r²SCAN predicts that TmAgSi (space group P$\bar{6}$2m) has an average QTAIM atomic volume of Tm of 15.6 Å3, an average QTAIM atomic volume of Ag of 20.1 Å3 and an average QTAIM atomic volume of Si of 21.9 Å3.

r²SCAN predicts that Hf$_5$Ga$_3$ (space group P6$_3$/mcm) has an average QTAIM atomic volume of Hf of 17.3 Å3 and an average QTAIM atomic volume of Ga of 23.2 Å3.

r²SCAN gives SrAuSn (space group Pnma) an average QTAIM atomic volume of Sr of 19.4 Å3, an average QTAIM atomic volume of Au of 31.1 Å3 and an average QTAIM atomic volume of Sn of 29.0 Å3.

r²SCAN predicts that Zr$_5$Si$_2$Sb (space group I4/mcm) has an average QTAIM atomic volume of Zr of 17.2 Å3, an average QTAIM atomic volume of Si of 22.2 Å3 and an average QTAIM atomic volume of Sb of 31.3 Å3.